Computed values

Task: estimate the LAK on r²SCAN geometries result for an O atom (bonded to 1 In and 2 Ga; 2.64 Å from the defect) at an O vacancy (charge 0; the missing O was bonded to 2 In and 1 Ga; nearest metals Ga at 1.8 Å, In at 1.8 Å, In at 2.7 Å, Ga at 2.9 Å and Zn at 3.3 Å) in low-density non-crystalline InGaZnO4 (mass density 5.53 g/cm³) (remark: such values missed their lab check; a learned potential made the glass).
Answer: quadrupole coupling C_Q of ¹⁷O 5.02 MHz